{"formula": "Ni₃CoLa₂As₄", "sg": "#115", "xc": "r²SCAN", "incompressibility [GPa]": 120}
{"formula": "Rh₂BaP₂", "sg": "#139", "xc": "r²SCAN", "incompressibility [GPa]": 94}
{"formula": "Nb2CrFe", "sg": "Fm-3m", "xc": "r²SCAN", "incompressibility [GPa]": 198}
{"formula": "SrAg2Al", "sg": "R-3m", "xc": "r²SCAN", "incompressibility [GPa]": 48}
{"formula": "Cu6TiGeSe8", "sg": "F-43m", "xc": "r²SCAN", "incompressibility [GPa]": 72}
{"formula": "V₄SnS₈", "sg": "#216", "xc": "r²SCAN", "incompressibility [GPa]": 60}
{"formula": "C₁₂H₂AgCl₂N₄", "sg": "#13", "xc": "r²SCAN+rVV10", "incompressibility [GPa]": 27}
{"formula": "h-zirconium ruthenium phosphide", "sg": "#189", "xc": "r²SCAN", "incompressibility [GPa]": 224}
{"formula": "TiNiLa₂O₆", "sg": "#14", "xc": "r²SCAN+U", "incompressibility [GPa]": 168}
{"formula": "C₁₆H₁₈O₃", "sg": "#4", "xc": "r²SCAN+rVV10", "incompressibility [GPa]": 15}
{"formula": "Y₂La₃Se₆", "sg": "#166", "xc": "r²SCAN+rVV10", "incompressibility [GPa]": 43}
{"formula": "Ga₂MgGeN₄", "sg": "#121", "xc": "r²SCAN", "incompressibility [GPa]": 181}